Computed values

Calculations on monoclinic SnPt2O6 [C2/m] with mTASK (remark: doubtful) yield an electron effective mass m* of 1.16 mₑ. With PET-OMat-S (machine-learned potential), we obtain for hexagonal Ca2Pd(10-10) [P-62m] (6.8 Å slab) a surface energy per unit area of 0.42 J/m². Calculations on a (100) film of LaCoPO (about 10 Å thick, with Nd for the outermost La) with DFT (PBEsol) yield a vacuum work function of 3.94 eV. Calculations on the (110) surface of Ta4Ru3Al [P4/mmm] (4.2 Å film) with DFT (PBEsol) yield a vacuum work function of 4.35 eV. Calculations on W_V (site 1 of 2) in rhombohedral TaNbV2O6 [R3] (substitution level 1/8) with PBEsol+DMFT yield a largest long-lived d-shell local moment in the paramagnetic state of 2.609 μB and a largest instantaneous d-shell magnetic moment of 2.786 μB. With Stillinger-Weber (force field), we obtain for monoclinic Cd2Hg4Zn6Te5Se7 [C2] an aggregate shear-wave velocity VS of 1.921 km/s and a θD from the mean sound velocity of 212.0 K. With DFT (r2SCAN), we obtain for monoclinic FePTe(001) [P2_1/c] (11.0 Å slab) a surface energy per unit area of 1.12 J/m². With hybrid DFT (HSE06), we obtain for ThOs2 [Fd-3m] a mean density of states in a window of roughly ±0.4 eV centred on EF of 0.672 states/eV per atom.